the reaction NiCl2* → NiCl* + Cl* on Ni-terminated δ-Ni2Si(100) (axes b < a < c) precovered with 13.4 Si per nm², 1.05 nm² cell / rev-vdW-DF2 (remark: this method missed its lab check on clean surfaces' barriers; the surface itself rearranges; it may split as it lands; the saddle is mainly another motion than the bond's breaking) / forward barrier E_a,fwd, referenced to the adsorbed reactant 0.14 eV
4H-SiC, O interstitial next to a native C interstitial, spin magnetic moments of 1 and 0 μB in charge states +1 and 0, respectively / HSE06 + one-dimensional multiphonon theory (remark: from an extrapolated curve; such values missed their lab check badly, and real capture can be far faster) / direct multiphonon hole capture cross-section at 300 K, charge state 0 1.5e-18 cm² / direct multiphonon hole capture cross-section at 150 K, charge state 0 1.1e-18 cm² / direct multiphonon hole capture cross-section at 450 K, charge state 0 3.1e-18 cm² / hole trapping coefficient at 300 K via direct multiphonon emission, trap charge state 0 prior to capture 1.4e-11 cm³/s / local Arrhenius activation energy of the cross-section for capturing a hole at charge 0, near 300 K 0.03 eV
amorphous InZnO_x (In/Zn = 1/2), O atom (bonded to 2 In and 2 Zn; 2.85 Å from the defect) (the higher in coupling of 2 such) at an O vacancy with two H 4.1 and 4.2 Å away (charge 0; as two H on metals; the missing O was bonded to 4 In; the metals nearest to the vacant site are In at 2.3 Å, In at 2.6 Å, In at 2.6 Å, In at 2.8 Å and Zn at 3.0 Å) / r²SCAN (remark: such values missed their lab check; a learned potential made the glass) / ¹⁷O NMR quadrupolar coupling parameter C_Q 2.95 MHz / EFG asymmetry parameter η 0.01
Pt(CH3)2(cod)(g) + SiH2I2(g) → Pt(CH3)(cod)I(g) + SiH2ICH3(g), cod: 1,5-cyclooctadiene / PBE0-D3(BJ)//ωB97X-D3(BJ) (remark: not checked against measurements; part of the path wasn't followed, so the barrier may be higher) / enthalpy change at 298 K from the separated reactants to the singlet activated complex of step 1 of 2 76.7 kJ mol⁻¹
bare rutile TiO2(110), ordered monolayer of the amine C18H39N (R-NH2 → RNH2*, R = octadecyl), 2.61 molecules per nm², 1 per cell / rev-vdW-DF2 (remark: this kind of calculation missed its lab check; sensitive to the slab's thickness; such tilts were far too large) / cant angle of the chains from the surface normal 63 deg
the aqueous equilibrium [Ru(C3H4N2)(H2O)5]²⁺ + C3H4N2 ⇌ [Ru(C3H4N2)2(H2O)4]²⁺ + H2O, ligand, in any protonation state: imidazole / ωB97M-V/C-PCM//B3LYP-D4 with no outer waters (remark: the same calculation in ωB97M-V/SMD missed its lab check) / base-10 logarithm of the binding constant K at 25 °C 10.4
Ir (Fm-3m), step kink (step edge ∥ [011]) on the (100) surface, using the kinked (29 -5 3) surface without reconstruction, kink separation 10.8 Å, terraces of width 9.8 Å / GGA-PBEsol (remark: the same calculation in r2SCAN+rVV10 missed its lab check) / formation energy per kink 302 meV / estimated mean kink–kink distance for noninteracting thermal kinks at T = 25 °C 17000 nm / estimated mean kink–kink distance for noninteracting thermal kinks at T = 200 °C 220 nm / estimated mean kink–kink distance for noninteracting thermal kinks at T = 400 °C 25 nm
alpha-Al2O3 (R-3c), Fe on Al's site, charge +1, 2 unpaired electrons, no free-carrier scattering, 1e20 defects/cm³ / HSE06 (partly with r2SCAN force constants) + T-matrix and Boltzmann transport (remark: the same calculation in r2SCAN missed its lab check on dopants that give free carriers; the defect's scattering is probably a little low; leaves out scattering by the defect's spin or reorientation; the change in the bonds probably reaches beyond the atoms calculated) / ⟨τ_ph-def⁻¹⟩ at 2 THz 0.36 ns⁻¹ / ⟨τ_ph-def⁻¹⟩ at 3 THz 2.2 ns⁻¹ / ⟨τ_ph-def⁻¹⟩ at 4 THz 9.5 ns⁻¹ / ⟨τ_ph-def⁻¹⟩ at 6 THz 83 ns⁻¹ / ⟨τ_ph-def⁻¹⟩ at 8 THz 78 ns⁻¹ / ⟨τ_ph-def⁻¹⟩ at 12 THz 77 ns⁻¹
CH2C(CH)NH* dissociating to CH2C(CH)N* + H* on Al/Cu-terminated θ-CuAl2(101) / harmonic transition-state theory on optB88-vdW//rev-vdW-DF2 (remark: the same calculation in rev-vdW-DF2 missed its lab check on barriers; a pose that displaces a surface atom is lower) / log10 of the rate constant of the forward reaction in s⁻¹ at 200 °C 3.5 / log10 of the rate constant of the forward reaction in s⁻¹ at 300 °C 5.2 / log10 of the rate constant of the forward reaction in s⁻¹ at 400 °C 6.3
(2×2) reconstruction of clean InP(111)A, reaction In(CH3)3(g) → In(CH3)2* + CH3* (dissociative adsorption; In(CH3)2 goes to the P atom and CH3 to the In atom) at two bonded surface atoms (bare In and bare P), slab model with a 1.80 nm² lateral cell / r2SCAN+rVV10 / length of the newly formed In-P bond in the product 2.61 Å / length of the newly formed C-In bond in the product 2.18 Å
CH adsorbed on the Al(CH3)-precovered (5.3 nm⁻²), Al/Ni-terminated NiAl(110) surface, slab area 0.94 × 10⁻¹⁴ cm² per cell / rev-vdW-DF2 (remark: this method missed its lab check on clean surfaces) / ΔE_form (ref. CH4(g) and H2(g)) 1.49 eV / adsorption energy difference from the bare surface (positive if weaker) 0.05 eV
(11-21) twin boundary in WC-type TaN with interstitial H, one solute per 0.66 nm² of boundary area / GGA-PBEsol (remark: not checked against measurements) / Δ(2γ_int) per solute atom in the Rice-Wang model, solute in the as-cleaved position (negative = embrittling) -1.61 eV
PbTe (Fm-3m), cleavage on the (111) plane, cut between atomic planes 1.89 Å apart, with Te outermost on one side and Pb on the other / PBEsol on rescaled r2SCAN geometries (remark: not checked against measurements; may be of another magnetic state; may depend on the slab's thickness) / relaxed work of separation W_sep in the 1×1 surface cell (both surfaces combined) 1.493 J m⁻² / unrelaxed cleavage energy (total for both faces) 2.02 J m⁻²
MgZnSe2 (P-4m2), interstitial Ru, an ordered alloy / HSE (remark: a lower state may be missing; this method missed its lab check on levels) / zero-phonon line (ZPL) for electron capture at q = +2 1.76 eV / lattice relaxation energy for electron capture by the +2 charge state 0.57 eV / ⟨ħω⟩ (e⁻ capture, initial q = +2) 21 meV / lower-bound estimate of the Huang–Rhys parameter S for electron trapping in charge state +2 27.1 / classical barrier height E_b for radiationless electron capture at defect charge +2 0.63 eV / peak photon energy emitted if electron capture by the +2 charge state is radiative 1.19 eV
reaction Ru(dmbd)(CO)3* → Ru(CH3C(CH2)C(CH2)CH2)(CO)3* + H* on Ru(10-15) precovered with 11.8 H per nm², 1.69 nm² cell, dmbd: 2,3-dimethylbutadiene / RPBE//rev-vdW-DF2 (remark: the clean surface was searched harder than the layer; it binds differently on the clean surface) / change in transition-state energy from the clean surface, with both energies relative to the gas 3.63 eV
amorphous indium gallium zinc oxide with an atomic ratio of In:Ga:Zn = 2:3:1, O atom (bonded to 1 In, 1 Ga and 1 Zn at 1.81 to 2.13 Å), defect-free, melt-quenched sample 7 / r2SCAN with semicore states (remark: such values missed their lab check; a learned potential made the glass) / ¹⁷O NMR quadrupolar coupling parameter C_Q 5.43 MHz
fluorine interstitial defect in a-In-Ga-O, In/Ga = 1/2, mean over 6 sites with 1 In + 1 Ga around the defect's anion / HSE (remark: a learned potential made the glass; not checked against measurements; a lower hop is often missed; one hop doesn't show how mobile it is) / minimum single-hop activation energy for F migration, q = -1 1.20 eV
the reaction Hf(N(CH3)2)2CpN* → Hf(N(CH3)2)2(Cp)* + N* on Hf/N-terminated HfN(100) / harmonic transition-state theory on r2SCAN+rVV10//rev-vdW-DF2 (remark: the same calculation in rev-vdW-DF2 missed its lab check on barriers; a lower minimum than the products' lies just after the saddle; only an estimate, as no saddle converged) / log10(k_rev/s⁻¹) at 300 °C, per site at unit coverages 9.1
Ti–N bond scission in TiF3-NH2 (oxidized Ti nitride surface cluster) by aqueous H2O2 with retention of the O–O bond, 3 extra explicit H2O, [etchant] = 1 M, incoming ligand coordinates to the metal first / LC-ωPBE-D3(BJ)/SMD//B3LYP-D4 (remark: this method missed its lab check; no saddle was found, so a constrained structure stands in for it; includes the metal's uptake of water; the metal may hold too few waters) / ΔG of TS1 for Ti-O bond formation at 25 °C with respect to the separate reactants -72.7 kJ mol⁻¹
ordered Hf0.5Zr0.5O2 (Pc), W dopant on a Hf site next to an Al dopant on a Zr site, polar orthorhombic phase, Hf and Zr in alternate (001) planes, charge +2, spin 1/2, about C1 symmetry, nucleus: Zr with 7 O at 2.05 to 2.53 Å, 2.53 Å from the atom with the most spin / r2SCAN on HSE06 geometries (remark: the isotropic part lacks core polarization; in a test radical the isotropic part was over 25% off the all-electron value) / ⁹¹Zr anisotropic hyperfine coupling constant b (A∥ = a + 2b) -0.74 MHz
the gas-phase protolysis Rh(CH2CHCH2)(CO)2 + CH3SH → Rh(CH3S)(CO)2 + CH3CHCH2 / CCSD(T)//ωB97X-D3(BJ) (remark: the same calculation in ωB97M-V missed its lab check on activation energies; its basis overbinds saddles with such heavy atoms, so the barrier is probably too low) / enthalpy barrier at 298 K with respect to the free reactants on the singlet potential energy surface 40.4 kJ mol⁻¹
AlN(0001) with 75% of the surface Al atoms terminated by OH and 25% by H2O, after adsorption of 2.0 HF/nm², periodic surface cell, 1.00 nm² in area / r2SCAN+rVV10 (remark: a rebuilt layer, which a real surface needn't reach; the polar slab has an unscreened field; the starting surface has a lower form) / mean Bader charge before modification of surface Al bonded to 1 F of the added atoms 2.52 e / q_Al from Bader analysis, averaged over surface Al with 1 bonded added F, after modification 2.53 e / initial mean bond distance to back-bonded N neighbors, intact bonds, for surface Al that takes up 1 added F 1.874 Å / d_bb(Al–N), mean over intact back bonds, after modification, surface Al bonded to 1 added F 1.888 Å
ZrCp(NMe2)3 adsorbed on Si0.5Ge0.5(100), with OH on each dimer's Si and H on its Ge, on alternate sides of the row, coverage 0.82 per nm², reacted: ZrC11H24N3 (with H from the surface, on O) / r2SCAN+rVV10 (remark: not checked against measurements; one random arrangement of the alloy; other products may be lower) / reactive adsorption energy from the gas (negative if exothermic) -2.28 eV
C (Fd-3m), Pt on C's site, net spin 0 μB at charge 0 and 1 μB at charge -1, in a metastable form at charge -1 / DD-r2SCAN (remark: the spin is unsure; such values missed their lab check) / luminescence band width at 0 K for capture of an electron by the defect with charge 0 0.16 eV / full width at half maximum of the emission band at 0 K for hole capture at charge -1 0.20 eV
hydroxylated monoclinic HfO2(-111), with 2.3 terminal OH and 2.3 bridging OH per nm², reaction O-GaMe2* + H2O → O-GaMe(OH)* + CH4 (co-reactant's ligand exchange; following O-H* + GaMe3 → O-GaMe2* + CH4; the grafted Ga is bonded to one O and one OH of the surface), simulation box cross-sectional area: 1.31 nm2 / r2SCAN+rVV10 / highest occupied orbital energy E_HOMO of the reacted slab (vacuum level at zero, any gaseous product desorbed) -6.57 eV / post-reaction slab LUMO (vs. vacuum, any volatile product removed) -1.75 eV / outward dipole moment change Δμ per cell after the reaction step, relative to the surface before it, excluding any gas-phase product 0.25 e Å
Sb2Te3, struck Te lattice atom, tetradymite, 3 × Sb coordination, 140-atom box at 0 K, r2SCAN+rVV10 equilibrium lattice, recoil about 3° off [11-20] and 42° off a bond, impact parameter 0.2 Å to the Te atom 4.3 Å downstream, one 8.29 eV trajectory / PBEsol on r2SCAN geometries (remark: not checked against measurements) / total formation energy of the relaxed residual defects 2.02 eV
hexagonal La2O3 (P-3m1), Co dopant on a La site / HSE / Co–O nearest-neighbour bond length for charge +4 1.77 Å / Co displacement from the ideal lattice site, charge state +4 1.00 Å / Co–O nearest-neighbour bond length for charge +3 1.77 Å / Co displacement from the ideal lattice site, charge state +3 0.76 Å / Co–O nearest-neighbour bond length for charge +1 1.78 Å / Co displacement from the ideal lattice site, charge state +1 0.83 Å
ZrN (Fm-3m), Ar trapped at a vacancy of N, Ar next to 6 Zr and 12 N / r²SCAN (remark: rough, from a coarse k-mesh) / relaxation volume ΔV_rel 13.9 Å³
sinoite (Si2N2O), C dopant on a N site next to a B dopant on a Si site, minimum-energy configuration at every charge state / r²SCAN (remark: not checked against measurements) / E(0/-1) - E_VBM 0.74 eV / linear pressure coefficient of ε(0/-1) − E_VBM 53 meV/GPa / shift per unit pressure of the (0/-1) trap depth measured from the conduction band edge, E_C − E_T 14 meV/GPa
low-cristobalite SiO2(101) carrying 4.9 single (Q³) SiOH groups per 100 Å², reaction O-H* + SiH3(NsBu2) → O-SiH2(NsBu2)* + H2 (first ligand exchange; NsBu2 = di-sec-butylamido), simulation box cross-sectional area: 1.63 nm2 / HSE06-D3(BJ)//r2SCAN+rVV10 (remark: not checked against measurements) / adsorption energy prior to reaction (negative values indicate binding) -0.80 eV / reaction energy from separated reactants to separated products -1.45 eV / reaction energy at the best site found, after byproduct desorption and relative to the separated reactants -1.64 eV / relative energy of the adsorbed product state before desorption (separated reactants = 0) -1.54 eV / energy cost of releasing the product molecule from the surface into the gas phase 0.10 eV
W (Im-3m), adsorbed F* on the (110) facet, unreconstructed vicinal (5 4 -1) surface, steps along [1-11], terrace width 11.6 Å, one F per 8.2 Å of step length, F at a mid-terrace site coordinated to 1 terrace W / GGA-PBEsol (remark: converged only to about 0.04 eV) / change in work function (Φ − Φ_clean) 0.18 eV
zircon-type ZrSiO4, F dopant on an O site next to an Al dopant on a Si site, charge -1, spin 1/2, about Cs symmetry, nucleus: Al with 3 O at 1.70 to 1.71 Å and 1 F at 1.74 Å, part of the defect, 3.86 Å from the atom with the most spin / HSE (remark: the isotropic part lacks core polarization) / a_iso(²⁷Al) -0.04 MHz / ²⁷Al anisotropic hyperfine constant b (A∥ = a + 2b) 0.27 MHz